Simulation summary

Task: estimate the r²SCAN result for an O atom (bonded to 3 In and 1 Ga; 2.53 Å from the defect) at an O vacancy holding one H (charge +1; as H on metal; the missing O was bonded to 2 In, 1 Ga and 1 Zn; nearest metals Ga at 1.6 Å, Zn at 2.1 Å, In at 2.4 Å, In at 2.5 Å and Ga at 3.2 Å) in amorphous In-Ga-Zn oxide (In:Ga:Zn = 4:1:1) (remark: not checked against measurements; a learned potential made the glass; without the cell's charged background, about 0.2 eV higher per unit of positive charge; with the core hole its sign may differ).
Answer: initial-state O 1s binding-energy shift (relative to its element's mean in the defect-free film) 0.33 eV and initial-state O 1s binding-energy shift (relative to the same atom without the defect) 0.07 eV

Task: estimate the r²SCAN on HSE06 geometries result for the silicon-silicon pair (Si_B–Si_B) in cubic boron nitride (charge +1, spin 1/2, about C2v symmetry, nucleus: N with 2 B at 1.52 Å and 2 Si at 1.71 Å, 1.71 Å from the atom with the most spin) (remark: in a test radical the isotropic part was over 25% off the all-electron value).
Answer: isotropic ¹⁴N hyperfine coupling a 42.2 MHz and axial ¹⁴N hyperfine coupling b (A∥ = a + 2b) 4.41 MHz

Task: estimate the RPBE//r²SCAN+rVV10 result for the etch step *SH + *SH → *S + H2S(g) (H2S forming from SH and a neighbouring SH; once the site has reacted with 2 HBr) on bare ZnS(110) (zinc-blende phase) (simulation cell with a 1.22 nm² cross-section parallel to the surface) (remark: not checked against measurements; a better way to the gas may need less).
Answer: desorption energy of the gaseous product 0.43 eV

Q: What does DD-r²SCAN give for the carbon-boron pair (C_Si–B_Si) in β-silicon nitride (P63/m, No. 176) (M_tot = 1 μ_B at q = -2, M_tot = 0 μ_B at q = -3) (remark: the pair isn't bound at some charges; such values missed their lab check)?
A: The vertical photoionization energy (electron release from charge -3) is 4.36 eV and the vertical emission energy if radiative (hole capture at charge -3) is 2.59 eV.

Q: What does r²SCAN on HSE06 geometries give for Cd on Ga's site next to Cd on Ga's site in wurtzite GaN (P63mc) (charge +1, spin 3/2, about C1 symmetry)?
A: The net spin on all the Cd atoms is 0.12 electrons, the net spin on all the Ga atoms is -0.09 electrons and the net spin on all the N atoms is 2.97 electrons.

Q: What does r²SCAN give for (311) cleavage of ruthenium aluminide (Pm-3m, No. 221) (cleavage between adjacent Ru and Al planes spaced 0.45 Å apart) (remark: r2SCAN probably overstates the clean faces' magnetism)?
A: The largest atomic magnetic moment (at a rigid opening of 0.8 Å) is 0.53 μB, the largest atomic magnetic moment (at a rigid opening of 1.05 Å) is 0.69 μB, the largest atomic magnetic moment (at a rigid opening of 1.4 Å) is 0.82 μB, the largest atomic magnetic moment (at a rigid opening of 1.9 Å) is 0.90 μB, the largest atomic magnetic moment (at a rigid opening of 2.6 Å) is 0.98 μB and the largest atomic magnetic moment (at a rigid opening of 3.6 Å) is 1.01 μB.

Q: What does RPBE//rev-vdW-DF2 give for SiFI2* → SiFI* + I* on the Si-terminated Mo5Si3(110) surface (remark: not checked against measurements)?
A: The reaction energy (each species adsorbed separately) is -1.32 eV.

Q: What does r²SCAN+rVV10 give for the reaction Ta-N + NH3 → Ta-NH2 + H-N of one molecule with one Ta-N bond in Ta3N5 (amorphous) (single 1.97 Å bond picked for low TS energy, attacked Ta 5-fold coordinated by N, leaving N 3-fold coordinated by Ta with its other bonds at 100° and 135° to this one) (remark: a learned potential made the glass; other bonds change too)?
A: The zero-point correction to the energy of the molecule beside the bond before it reacts (relative to the free gas and the empty glass) is 0.14 eV.

Q: What does r²SCAN give for an O atom (bonded to 3 Ga; 3.70 Å from the defect) at interstitial H (charge -1; as a hydroxyl; nearest metals Ga at 2.4 Å, Ga at 2.4 Å, Ga at 2.9 Å, Ga at 3.3 Å and Ga at 3.4 Å) in a-Ga2O3 (remark: not checked against measurements; a learned potential made the glass; metals trap two of the electrons; includes a lasting rearrangement of the glass; without the cell's charged background, about 0.2 eV higher per unit of positive charge; with the core hole its sign may differ)?
A: The initial-state O 1s binding-energy shift (relative to its element's mean in the defect-free film) is 0.26 eV and the initial-state O 1s binding-energy shift (relative to the same atom without the defect) is 0.26 eV.

Task: estimate the LAK on r²SCAN geometries result for an O atom (bonded to 2 In and 1 Ga at 1.83 to 2.18 Å) in amorphous In-Ga-Zn oxide (In:Ga:Zn = 3:2:1) (defect-free, quenched sample 3) (remark: such values missed their lab check; a learned potential made the glass).
Answer: quadrupole coupling C_Q of ¹⁷O 4.06 MHz

Q: What does r²SCAN+rVV10 give for the etch step (*CH2)2(*O)SiF + H(g) → (*CH2)2SiF• + *OH (H• breaking the Si-O back bond, from the O side; CH2 in place of two of the site's O neighbours) on α-cristobalite SiO2(101) slab terminated by 4.9 single Si–OH groups per nm² of surface (computational cell spanning 1.63 nm² in the surface plane)?
A: The change in the cell's outward dipole (with the products adsorbed, from the surface before the step) is -0.01 e Å.

Q: What does r²SCAN on HSE06 geometries give for an iron dopant on a lanthanum site in hexagonal lanthanum oxide (P-3m1, No. 164) (charge +1, spin 3, about Cs symmetry, nucleus: O with 5 La at 2.68 to 2.80 Å and 4 O at 2.97 to 3.02 Å, 3.31 Å from the atom with the most spin)?
A: The quadrupole coupling eQVzz/h of ¹⁷O is -14.1 MHz and the net spin on the atom (in its Voronoi cell) is 0.792 electrons.

Task: estimate the rev-vdW-DF2 result for SiCl4 on Si-terminated Mo3Si(110) with 3.7 preadsorbed N(CH3)2 per nm² (1.35 nm² of surface per periodic cell) (remark: the search may have missed a lower arrangement of the layer).
Answer: net Bader charge on the adsorbate -0.01 e, work function change on adsorption 0.02 eV and highest harmonic wavenumber of the adsorbate 591 cm-1

Q: What does HSE06 on r²SCAN geometries give for an In atom (bonded to 4 O; to 5 O without the defect; 1.93 Å from the defect) at an O vacancy (charge 0; the missing O was bonded to 2 In and 1 Zn; nearest metals Zn at 1.2 Å, In at 1.9 Å, In at 2.1 Å, Zn at 3.2 Å and Zn at 3.4 Å) in amorphous In-Zn oxide (In:Zn = 1:3) (remark: such values missed their lab check, which had only other elements; a learned potential made the glass)?
A: The quadrupole coupling C_Q of ¹¹⁵In is -322 MHz.

Q: What does r²SCAN give for anatase-phase TiO2 (space group I41/amd) with 6.25% of the Ti atoms replaced by Sb (1.8×10²¹ cm⁻³) (periodic charge-neutral doping, pristine r2SCAN lattice constants, SOC not included) (remark: not checked against measurements)?
A: The band velocity relative to the undoped band's (corrected for the array's band folding, at the Fermi surface) is 0.97, the spectral weight kept by the unfolded band (at the Fermi surface) is 90 %, the share of the band on Sb (at the Fermi surface) is 0.2 % and the share of the band on the replaced atom before doping (at the Fermi surface) is 6.0 %.

Task: estimate the r²SCAN result for a Ga atom (neighbours O at 1.85, 1.92 and 1.94 Å; nearest metal Ga at 2.99 Å; 3.69 Å from the defect) with the most spin in its sphere at an O vacancy holding one H (charge 0; as H on metal; the missing O was bonded to 1 In and 2 Ga; nearest metals Ga at 1.8 Å, Ga at 2.2 Å, In at 2.4 Å, In at 3.2 Å and In at 3.7 Å) in melt-quenched amorphous InGaZnO4 (quench rate 3 K/ps) (remark: not checked against measurements; a learned potential made the glass; it may ionize in a larger cell; this method's Ga and In couplings were 30 to 70% too small in two measured radicals; the isotropic part lacks core polarization; this form is never the stable one in HSE06).
Answer: isotropic ⁶⁹Ga hyperfine coupling 3831 MHz, principal ⁶⁹Ga hyperfine value (smallest in size) 3768 MHz, principal ⁶⁹Ga hyperfine value (middle in size) 3770 MHz and principal ⁶⁹Ga hyperfine value (largest in size) 3954 MHz